First-principles data

formula, case, theory, remark, result
"calcium- and tantalum-codoped wurtzite GaN, with 16.7% and 8.33% of cation sites occupied, respectively", "zero external stress, random alloy modelled by one Ga36Ca8Ta4N48 SQS, no domain walls", DFT (PBEsol), not checked against measurements, "piezoelectric modulus e33 1.04 C m⁻²; piezoelectric modulus e31 -0.43 C m⁻²; piezoelectric modulus e15 -0.30 C m⁻²; e31,f -0.88 C m⁻²"
wurtzite Ga0.75Sc0.25N with Al on 25% of the cation sites, "stress-free, one quasi-random Ga24Sc12Al12N48 cell, single domain", HSE06 hybrid DFT, not checked against measurements, "piezoelectric modulus e33 1.72 C m⁻²; piezoelectric modulus e31 -0.56 C m⁻²; piezoelectric modulus e15 -0.26 C m⁻²; e31,f -1.34 C m⁻²"
"Al,Ti-codoped polar orthorhombic (Pca2_1) HfO2 with Al on 6.25% and Ti on 3.12% of the cation sites and compensating vacancies on 1.56% of the O sites", "zero stress, single Hf29Al2TiO63 SQS, single domain, axis 1 ∥ long axis, axis 3 ∥ P (fluorite reference)", DFT (PBEsol), not checked against measurements, piezoelectric modulus e33 -1.42 C m⁻²; piezoelectric modulus e31 -1.92 C m⁻²; piezoelectric modulus e32 -1.65 C m⁻²; piezoelectric modulus e15 -0.33 C m⁻²; piezoelectric modulus e24 0.85 C m⁻²
Pca2₁ Hf0.5Zr0.5O2 with 6.25% Ti on the cation sites, "ε_biax = +3%, (001) film, one Hf15Zr15Ti2O64 SQS, monodomain, axes: 1 long, 3 along P (P = 0 in fluorite)", r²SCAN+rVV10, not checked against measurements, piezoelectric modulus e33 -2.72 C m⁻²; piezoelectric modulus e31 -4.65 C m⁻²; piezoelectric modulus e32 -2.54 C m⁻²; piezoelectric modulus e15 -0.97 C m⁻²; piezoelectric modulus e24 0.33 C m⁻²